DFT results

According to r2SCAN+rVV10, Sn4In6CdSr3 [Immm] has a heat of formation of -0.38 eV per atom.

According to r2SCAN+rVV10, PdHgCs2Br6 [I4/mmm] has a heat of formation of -1.16 eV per atom.

At the r²SCAN level, Ti3Re2Tl [P4/mmm] shows a heat of formation of -0.34 eV per atom.

According to r2SCAN+rVV10, black phosphorus (P) has a heat of formation of 0.00 eV per atom. When P (red) is measured, the formation enthalpy is -18 kJ/mol (298 K).